First-principles data

transition-state theory on optB88-vdW//r²SCAN+rVV10 gives the reaction Zr(NMe2)4 → Zr(NMe2)3* + NMe2* (Zr(NMe2)4 = tetrakis(dimethylamido)zirconium) at a full inhibitor layer of butanethiol (bound by BuSH → C4H9S* + ½ H2; 6.1 per nm²) on bare W(110) surface (1.48 nm² supercell, gas pressure 10 Pa) (remark: not checked against measurements; a surface atom is drawn up, over an unknown barrier; from a constrained structure, not a true saddle; with estimated vibrations) a log10 of the rate constant from the adsorbed state in s⁻¹ at 250 °C of -72.7.

transition-state theory on rev-vdW-DF2//r²SCAN+rVV10 gives the reaction Ge2H6 → GeH3* + GeH3* on amorphous HfO2 with 6.7 OH per nm² (1.19 nm² cell, gas at 10 Pa) (remark: this method missed its lab check on sticking probabilities; a lower path may exist; one patch of a glass that a learned potential made; with estimated vibrations) a log10 of the rate constant from the adsorbed state in s⁻¹ at 250 °C of 1.5.

transition-state theory on optB88-vdW//r²SCAN+rVV10 gives the reaction RuCpEt(CO)2 → Ru(C5H5)Et(CO)* + CO* (RuCpEt(CO)2 = dicarbonyl(cyclopentadienyl)(ethyl)ruthenium) at a full inhibitor layer of butanethiol (bound by BuSH → C4H9S* + ½ H2; 5.6 per nm²) on clean TiN(100) surface (1.78 nm² supercell, gas pressure 10 Pa) (remark: not checked against measurements; a structure isn't fully relaxed; from a constrained structure, not a true saddle; its electronic state is in doubt; other bonds change too; the reference layer relaxed to a lower form; with estimated vibrations) a log10 of the rate constant from the adsorbed state in s⁻¹ at 250 °C of -41.9.

transition-state theory on HSE06-D3(BJ)//r²SCAN+rVV10 gives the reaction MoF6 → MoF5* + F* at a full inhibitor layer of ethanol (bound by EtOH + OH* → C2H5O* + H2O; 5.4 per nm²) on amorphous Al₂O₃ surface with an OH density of 7.2 nm⁻² (1.11 nm² supercell, gas pressure 10 Pa) (remark: not checked against measurements; one patch of a glass that a learned potential made; the slab has a lower form; with estimated vibrations) a log10 of the rate constant from the adsorbed state in s⁻¹ at 400 °C of 4.1.

transition-state theory on optB88-vdW//r²SCAN+rVV10 gives the reaction HfCp2Me2 → HfC11H13* + CH3* (HfCp2Me2 = bis(cyclopentadienyl)dimethylhafnium) at a full inhibitor layer of 3-hexyne (bound by hexyne → C6H9* + ½ H2; 2.7 per nm²) on bare Cu(111) surface (1.48 nm² supercell, gas pressure 10 Pa) (remark: not checked against measurements; a higher saddle may lie on the way; a surface atom is drawn up, over an unknown barrier; an unconfirmed saddle; with estimated vibrations) a log10 of the rate constant from the adsorbed state in s⁻¹ at 250 °C of -22.3.

transition-state theory on optB88-vdW//r²SCAN+rVV10 gives the reaction [C5H14NSi]* + HfCp2Me2 → Me* + [C5H14NSi]Hf(C5H5)2Me* (HfCp2Me2 = bis(cyclopentadienyl)dimethylhafnium) at a full inhibitor layer of (dimethylamino)trimethylsilane (bound by SiMe3(NMe2) → SiC5H14N* + ½ H2; 1.9 per nm²), less one molecule per cell, on bare Ru(0001) surface (1.57 nm² supercell, gas pressure 10 Pa) (remark: not checked against measurements; from a constrained structure, not a true saddle; with estimated vibrations) a log10 of the rate constant from the adsorbed state in s⁻¹ at 250 °C of -8.3.

transition-state theory on HSE06-D3(BJ)//r²SCAN+rVV10 gives the reaction O-H* + Mo(MeCp)(CO)2(NO) → O-Mo(CO)2(NO)* + MeCpH (Mo(MeCp)(CO)2(NO) = dicarbonyl(methylcyclopentadienyl)(nitrosyl)molybdenum) on a-MoO₃ with 4.1 OH/nm² (Mo native oxide model) (1.46 nm² supercell, gas pressure 10 Pa) (remark: r2SCAN+rVV10 missed its lab check on sticking probabilities; a higher saddle may lie on the way; a lower path may exist; a spin crossing wasn't calculated; one patch of a glass that a learned potential made; with estimated vibrations) a log10 of the rate constant from the adsorbed state in s⁻¹ at 250 °C of 0.8.

transition-state theory on rev-vdW-DF2//r²SCAN+rVV10 predicts that the reaction Ru(tmm)(CO)3 → Ru(tmm)(CO)2* + CO (Ru(tmm)(CO)3 = tricarbonyl(trimethylenemethane)ruthenium) at a full inhibitor layer of butylphosphonic acid (bound by BuPO3H2 + OH* → PC4H10O3* + H2O; 4.7 per nm²) on amorphous Ta2O5 with 4.7 OH per nm² (1.27 nm² cell, gas at 10 Pa) (remark: not checked against measurements; a structure isn't fully relaxed; from a constrained structure, not a true saddle; one patch of a glass that a learned potential made; other bonds change too; the inhibitors move aside, over an unknown barrier; the slab has a lower form; with estimated vibrations) has a log10 of the rate constant from the adsorbed state in s⁻¹ at 250 °C of -82.8.

transition-state theory on rev-vdW-DF2//r²SCAN+rVV10 predicts that the reaction O-H* + Hf(NMe2)4 → O-Hf(NMe2)3* + HNMe2 (Hf(NMe2)4 = tetrakis(dimethylamido)hafnium) at a full inhibitor layer of butylphosphonic acid (bound by BuPO3H2 → PC4H10O3* + H*; 2.8 per nm²) on Co native oxide surface model: wurtzite CoO(0001), 5.7 OH/nm², all bridging (1.40 nm² supercell, gas pressure 10 Pa) (remark: not checked against measurements; a surface atom is drawn up, over an unknown barrier; an unconfirmed saddle; other bonds change too; the true top may be higher; this method nearly closes the oxide's gap; with estimated vibrations) has a log10 of the rate constant from the adsorbed state in s⁻¹ at 250 °C of 10.9.

transition-state theory on ωB97M-V//r²SCAN+rVV10 predicts that the reaction [C9H21NO3Si]H* + HfCl4 → [C9H21NO3Si]HfCl3* + HCl at a full inhibitor layer of (3-aminopropyl)triethoxysilane (bound by APTES → SiC9H22NO3* + H*; 1.7 per nm²) on amorphous Si₃N₄ film surface with NH₂ and NH site densities of 4.3 and 4.3 nm⁻², respectively (1.16 nm² supercell, gas pressure 10 Pa) (remark: not checked against measurements; from a constrained structure, not a true saddle; its edge-sharing tetrahedra may be unusually reactive; one patch of a glass that a learned potential made; the products lie above the transition state; the reference layer relaxed to a lower form; the slab has a lower form; with estimated vibrations) has a log10 of the rate constant from the adsorbed state in s⁻¹ at 250 °C of -4.7.

transition-state theory on HSE06-D3(BJ)//r²SCAN+rVV10 predicts that the reaction O-H* + Mo(MeCp)(CO)2(NO) → O-Mo(CO)2(NO)* + MeCpH (Mo(MeCp)(CO)2(NO) = dicarbonyl(methylcyclopentadienyl)(nitrosyl)molybdenum) at a full inhibitor layer of (dimethylamino)trimethylsilane (bound by SiMe3(NMe2) + H* → SiC3H9* + C2H7N; 2.8 per nm²) on amorphous SiO₂ surface with an OH density of 4.1 nm⁻² (1.45 nm² supercell, gas pressure 10 Pa) (remark: not checked against measurements; a higher saddle may lie on the way; a structure isn't fully relaxed; from a constrained structure, not a true saddle; one patch of a glass that a learned potential made; the slab has a lower form; with estimated vibrations) has a log10 of the rate constant from the adsorbed state in s⁻¹ at 250 °C of -23.6.

transition-state theory on optB88-vdW//r²SCAN+rVV10 gives the reaction Si-H* + Hf(MeCp)2Me(OMe) → Si-OMe* + HfH(MeCp)2Me (Hf(MeCp)2Me(OMe) = methoxo(methyl)bis(methylcyclopentadienyl)hafnium) on SiC (4H polytype, (0001) surface, one H bound to each top Si) (0.98 nm² supercell, gas pressure 10 Pa) (remark: r2SCAN+rVV10 missed its lab check on sticking probabilities; a lower path may exist; on the hexagonally stacked one of this polytype's two terraces; with estimated vibrations) a log10 of the rate constant from the adsorbed state in s⁻¹ at 250 °C of -16.5.

transition-state theory on optB88-vdW//r²SCAN+rVV10 gives the reaction Hf(NMe2)4 → Hf(NMe2)3* + NMe2* (Hf(NMe2)4 = tetrakis(dimethylamido)hafnium) at a full inhibitor layer of (dimethylamino)trimethylsilane (bound by SiMe3(NMe2) → SiC5H14N* + ½ H2; 2.0 per nm²) on bare Rh(111) surface (0.99 nm² supercell, gas pressure 10 Pa) (remark: not checked against measurements; a surface atom is drawn up, over an unknown barrier; from a constrained structure, not a true saddle; its electronic state is in doubt; r2SCAN+rVV10's magnetism here may be an artefact; with estimated vibrations) a log10 of the rate constant from the adsorbed state in s⁻¹ at 250 °C of -28.9.

transition-state theory on ωB97M-V//r²SCAN+rVV10 gives the reaction Si-H* + HfCl4 → Si-HfCl3* + HCl on Si(110), with one H on each top Si atom (1.25 nm² cell, gas at 10 Pa) (remark: r2SCAN+rVV10 missed its lab check on sticking probabilities; with estimated vibrations) a log10 of the rate constant from the adsorbed state in s⁻¹ at 250 °C of -9.3.

transition-state theory on rev-vdW-DF2//r²SCAN+rVV10 gives the reaction MoO2Cl2 → MoOCl2* + O* at a full inhibitor layer of butanethiol (bound by BuSH → C4H9S* + H*; 4.4 per nm²), less one molecule per cell, on bare NiSi(010), in the setting Pnma, whose b is the shortest axis (1.13 nm² cell, gas at 10 Pa) (remark: not checked against measurements; from a constrained structure, not a true saddle; the rate leaves out the wait in a deeper state, so may be far too fast; the reference layer relaxed to a lower form; the slab has a lower form; the top may be a constrained point on the way into the layer; with estimated vibrations) a log10 of the rate constant from the adsorbed state in s⁻¹ at 400 °C of 8.7.

transition-state theory on rev-vdW-DF2//r²SCAN+rVV10 gives the reaction MoO2Cl2 → MoO2Cl* + Cl* at a full inhibitor layer of butyltrihydroxysilane (bound by Si(nBu)(OH)3 → SiC4H11O3* + ½ H2; 5.2 per nm²) on bare Mo(110) surface (1.54 nm² supercell, gas pressure 10 Pa) (remark: not checked against measurements; from a constrained structure, not a true saddle; the adsorbed precursor is ionized, so this holds only at about one per cell; the inhibitors move aside, over an unknown barrier; the reference layer relaxed to a lower form; the top may be a constrained point on the way into the layer; with estimated vibrations) a log10 of the rate constant from the adsorbed state in s⁻¹ at 400 °C of -7.5.

transition-state theory on rev-vdW-DF2//r²SCAN+rVV10 gives the reaction Si-H* + GeCl4 → Si-GeCl3* + HCl on Si0.5Ge0.5(100)-(2×1), with one H on each dimer atom (1.22 nm² cell, gas at 10 Pa) (remark: this method missed its lab check on sticking probabilities; one random arrangement of the alloy; other bonds change too; with estimated vibrations) a log10 of the rate constant from the adsorbed state in s⁻¹ at 250 °C of -1.1.

transition-state theory on optB88-vdW//r²SCAN+rVV10 predicts that the reaction Ru(EtCp)2 → Ru(EtCp)* + EtCp* (Ru(EtCp)2 = bis(ethylcyclopentadienyl)ruthenium) at a full inhibitor layer of trimethoxy(propyl)silane (bound by Si(nPr)(OMe)3 → SiC6H15O3* + ½ H2; 1.4 per nm²) on bare Co(0001) surface (1.47 nm² supercell, gas pressure 10 Pa) (remark: not checked against measurements; from a constrained structure, not a true saddle; with estimated vibrations) has a log10 of the rate constant from the adsorbed state in s⁻¹ at 250 °C of 2.4.

transition-state theory on HSE06-D3(BJ)//r²SCAN+rVV10 predicts that the reaction Si2H6 → SiH3* + SiH3* on H-capped germanium (100)-(2×1) surface, one H on each atom of the dimers (1.28 nm² supercell, gas pressure 10 Pa) (remark: r2SCAN+rVV10 missed its lab check on sticking probabilities; a lower path may exist; with estimated vibrations) has a log10 of the rate constant from the adsorbed state in s⁻¹ at 250 °C of -12.0.

transition-state theory on optB88-vdW//r²SCAN+rVV10 predicts that the reaction Hf(NMe2)4 → Hf(NMe2)3* + NMe2* (Hf(NMe2)4 = tetrakis(dimethylamido)hafnium) at a full inhibitor layer of acetic acid (bound by AcOH → C2H3O2* + ½ H2; 7.2 per nm²) on bare Pt(111) surface (1.67 nm² supercell, gas pressure 10 Pa) (remark: not checked against measurements; a surface atom is drawn up, over an unknown barrier; from a constrained structure, not a true saddle; the inhibitors move aside, over an unknown barrier; with estimated vibrations) has a log10 of the rate constant from the adsorbed state in s⁻¹ at 250 °C of -13.7.

transition-state theory on optB88-vdW//r²SCAN+rVV10 gives the reaction SiMe3(NMe2) → SiMe3* + NMe2* (SiMe3(NMe2) = (dimethylamino)trimethylsilane) on distorted bare cubic TaN(100) surface (1.54 nm² supercell, gas pressure 10 Pa) (remark: r2SCAN+rVV10 missed its lab check on sticking probabilities; a structure isn't fully relaxed; its electronic state is in doubt; the ideal slab's distortion is peculiar to this cell; the saddle may be that of another motion) a log10 of the rate constant from the adsorbed state in s⁻¹ at 250 °C of 8.4.

transition-state theory on optB88-vdW//r²SCAN+rVV10 gives the reaction O-[C5H13O2Si]* + MoO2Cl2 → O-MoO2Cl* + [C5H13O2Si]Cl at a full inhibitor layer of trimethoxy(propyl)silane (bound by Si(nPr)(OMe)3 + H* → SiC5H13O2* + CH4O; 2.0 per nm²) on amorphous WO₃ with 4.1 × 10¹⁴ OH/cm² (model of W native oxide) (1.46 nm² supercell, gas pressure 10 Pa) (remark: not checked against measurements; an unconfirmed saddle; one patch of a glass that a learned potential made; with estimated vibrations) a log10 of the rate constant from the adsorbed state in s⁻¹ at 400 °C of 0.0.